First-principles data

When orthorhombic Cd2SiAs4 in Pnma is calculated with DFT-r2SCAN, the K/μ is 2.27, the longitudinal sound velocity is 3.90 km/s, the transverse acoustic velocity is 2.06 km/s, the Debye sound velocity vD is 2.30 km/s, the Debye temperature is 236 K and the minimum lattice thermal conductivity κ_min is 0.53 W/(m K).
We ran r2SCAN+rVV10 on PtAgBi2 in P-3m1 (remark: metallic, and in good metals electrons carry most of the heat) and found that its K/μ is 3.59, its longitudinal sound velocity is 3.08 km/s, its transverse acoustic velocity is 1.39 km/s, its Debye sound velocity vD is 1.57 km/s, its Debye temperature is 161 K and its minimum lattice thermal conductivity κ_min is 0.39 W/(m K).
When monoclinic Sc4OsCl4 in C2/c is calculated with DFT-r2SCAN, the K/μ is 1.79, the longitudinal sound velocity is 4.68 km/s, the transverse acoustic velocity is 2.65 km/s, the Debye sound velocity vD is 2.95 km/s, the Debye temperature is 314 K and the minimum lattice thermal conductivity κ_min is 0.71 W/(m K).
When monoclinic La4SiBiSe2 in P2/m is calculated with r2SCAN+rVV10 (remark: metallic, and in good metals electrons carry most of the heat), the K/μ is 1.75, the longitudinal sound velocity is 4.18 km/s, the transverse acoustic velocity is 2.38 km/s, the Debye sound velocity vD is 2.64 km/s, the Debye temperature is 251 K and the minimum lattice thermal conductivity κ_min is 0.50 W/(m K).
We ran DFT-r2SCAN on tetragonal MgMnRu2C in P4/mmm (remark: metallic, and in good metals electrons carry most of the heat) and found that its K/μ is 1.80, its longitudinal sound velocity is 6.55 km/s, its transverse acoustic velocity is 3.70 km/s, its Debye sound velocity vD is 4.11 km/s, its Debye temperature is 521 K and its minimum lattice thermal conductivity κ_min is 1.4 W/(m K).
When rhombohedral K4ZnAs2 in R-3m is calculated with r2SCAN+rVV10, the K/μ is 2.19, the longitudinal sound velocity is 3.40 km/s, the transverse acoustic velocity is 1.81 km/s, the Debye sound velocity vD is 2.02 km/s, the Debye temperature is 183 K and the minimum lattice thermal conductivity κ_min is 0.36 W/(m K).
We ran DFT-r2SCAN on tetragonal LaYPd6 in P4/mmm (remark: metallic, and in good metals electrons carry most of the heat) and found that its K/μ is 2.43, its longitudinal sound velocity is 4.42 km/s, its transverse acoustic velocity is 2.28 km/s, its Debye sound velocity vD is 2.55 km/s, its Debye temperature is 291 K and its minimum lattice thermal conductivity κ_min is 0.73 W/(m K).
We ran DFT-r2SCAN on tetragonal Cr2Pt8P in P4/mmm (remark: metallic, and in good metals electrons carry most of the heat) and found that its K/μ is 2.90, its longitudinal sound velocity is 4.47 km/s, its transverse acoustic velocity is 2.18 km/s, its Debye sound velocity vD is 2.44 km/s, its Debye temperature is 295 K and its minimum lattice thermal conductivity κ_min is 0.81 W/(m K).
We ran r2SCAN+U on Fe2GaO4 in C2/c and found that its K/μ is 2.61, its longitudinal sound velocity is 7.36 km/s, its transverse acoustic velocity is 3.71 km/s, its Debye sound velocity vD is 4.16 km/s, its Debye temperature is 563 K and its minimum lattice thermal conductivity κ_min is 1.7 W/(m K).
We ran DFT-r2SCAN on La2Pd9Ag in P4/mmm (remark: metallic, and in good metals electrons carry most of the heat) and found that its K/μ is 3.43, its longitudinal sound velocity is 4.07 km/s, its transverse acoustic velocity is 1.86 km/s, its Debye sound velocity vD is 2.10 km/s, its Debye temperature is 241 K and its minimum lattice thermal conductivity κ_min is 0.64 W/(m K).
Experiment gives ZnGeP2 (I-42d) a Debye temperature of 428 K (chalcopyrite, calorimetric, 0 K value, low-temperature specific heat). When chalcopyrite zinc germanium phosphide in I-42d is calculated with DFT-r2SCAN, the K/μ is 1.52, the longitudinal sound velocity is 6.16 km/s, the transverse acoustic velocity is 3.64 km/s, the Debye sound velocity vD is 4.04 km/s, the Debye temperature is 443 K and the minimum lattice thermal conductivity κ_min is 1.0 W/(m K).
We ran r2SCAN+U on CuMn2O4 in Imma and found that its K/μ is 2.79, its longitudinal sound velocity is 6.72 km/s, its transverse acoustic velocity is 3.31 km/s, its Debye sound velocity vD is 3.72 km/s, its Debye temperature is 505 K and its minimum lattice thermal conductivity κ_min is 1.5 W/(m K).